Rh2NiCu2Al5 in Cm | SevenNet-l3i5 (machine-learned potential) | lowest optical phonon at the zone centre (negative if imaginary) 100.5 cm⁻¹
C6Cl2N2S4 in P21/c, No. 14, at 6 GPa | r²SCAN+D3(BJ) | lowest optical phonon at the zone centre (negative if imaginary) 42.49 cm⁻¹
TiNi4Si3 in Cmm2, No. 35 | r2SCAN | lowest optical phonon at the zone centre (negative if imaginary) 106.4 cm⁻¹
Ir2V3 in P4/mmm, No. 123 | PET-OMat-S (machine-learned potential) | lowest optical phonon at the zone centre (negative if imaginary) 50.75 cm⁻¹
ZrV2S in Cmcm | HSE06 | lowest optical phonon at the zone centre (negative if imaginary) 145.0 cm⁻¹
AlNi4 in I4/m, No. 87 | PET-OMat-S (machine-learned potential) | lowest optical phonon at the zone centre (negative if imaginary) 186.9 cm⁻¹
CuMnS2 in P63/mmc | MACE-MPA-0 (machine-learned potential) | lowest optical phonon at the zone centre (negative if imaginary) 41.42 cm⁻¹
Hf4AlC2As in P-6m2 | PET-OMat-S (machine-learned potential) | lowest optical phonon at the zone centre (negative if imaginary) 62.42 cm⁻¹
In4AuP2 in C2/m, No. 12 | SevenNet-0 (machine-learned potential) | lowest optical phonon at the zone centre (negative if imaginary) 28.48 cm⁻¹
Pd2BaSi in Pmmn, No. 59 | MACE-MPA-0 (machine-learned potential) | lowest optical phonon at the zone centre (negative if imaginary) 48.09 cm⁻¹
C5H10CdN4O4S2 in P212121, No. 19, at 2 GPa | r²SCAN+D3(BJ) | lowest optical phonon at the zone centre (negative if imaginary) 39.86 cm⁻¹
BaSiBr6 in Fm-3m, No. 225 | PET-MAD-S 1.6 (machine-learned potential) | lowest optical phonon at the zone centre (negative if imaginary) -38.20 cm⁻¹
YAG (Y3Al5O12) in Ia-3d, No. 230, on the lattice of Y3Fe5O12 | r2SCAN | lowest optical phonon at the zone centre (negative if imaginary) 83.29 cm⁻¹
In2CrZr3C2 in P3m1, No. 156 | SevenNet-l3i5 (machine-learned potential) | lowest optical phonon at the zone centre (negative if imaginary) 47.12 cm⁻¹
ZnPt5Si in P4/mmm, No. 123 | SG4 | lowest optical phonon at the zone centre (negative if imaginary) 63.66 cm⁻¹
ErSnO in P4/nmm | MACE-MPA-0 (machine-learned potential) | lowest optical phonon at the zone centre (negative if imaginary) 12.00 cm⁻¹